Simulation summary

formula	case	functional	remark	TS bond length of the O–C bond that is cleaved [Å]	lower limit of the transition-state imaginary frequency [cm-1]
clean Mo(110)	reaction OMe* → O* + CH3* (ligand's decomposition on a metal; following MeOH → OMe* + H), slab model with a 1.12 nm² lateral cell	r²SCAN+rVV10	a structure isn't fully relaxed	1.96	678